DFT results

Sr3Fe2SnO9 (space group P-3m1)
functional: r2SCAN+U
elastic constant C11: 289 GPa
elastic constant C12: 95.4 GPa
elastic constant C13: 94.7 GPa
elastic constant C33: 291 GPa
elastic constant C44: 93.7 GPa
elastic constant C14: 3.8 GPa